r2SCAN gives AlGaP2 in P3m1, trigonal (+1% axial strain in the [0001] direction) a volume of 20.6 Å³/atom.